{"compound": "reaction MoO(Cp)* → Mo(Cp)* + O* on Mo(321)", "method": "harmonic transition-state theory on optB88-vdW//rev-vdW-DF2", "remark": "the same calculation in rev-vdW-DF2 missed its lab check on barriers", "log10 of the forward rate constant in s⁻¹ at 200 °C": 7.9, "log10 of the forward rate constant in s⁻¹ at 300 °C": 8.8, "log10 of the forward rate constant in s⁻¹ at 400 °C": 9.4, "log10(k_rev/s⁻¹) at 300 °C, per site at unit coverages": 9.4}
{"compound": "dissociation of adsorbed CH3O into adsorbed HCHO and H on Ru(10-11)", "method": "harmonic transition-state theory on RPBE//rev-vdW-DF2", "log10 of the forward rate constant in s⁻¹ at 200 °C": 5.0, "log10 of the forward rate constant in s⁻¹ at 300 °C": 6.4, "log10 of the forward rate constant in s⁻¹ at 400 °C": 7.3, "log10(k_rev/s⁻¹) at 300 °C, per site at unit coverages": 4.7}
{"compound": "dissociation of adsorbed CH2CHCHCHO into adsorbed CH2CHCHCO and H on Rh(211)", "method": "harmonic transition-state theory on optB88-vdW//rev-vdW-DF2", "remark": "the same calculation in rev-vdW-DF2 missed its lab check on barriers", "log10 of the forward rate constant in s⁻¹ at 200 °C": 4.7, "log10 of the forward rate constant in s⁻¹ at 300 °C": 6.1, "log10 of the forward rate constant in s⁻¹ at 400 °C": 7.1, "log10(k_rev/s⁻¹) at 300 °C, per site at unit coverages": 7.0}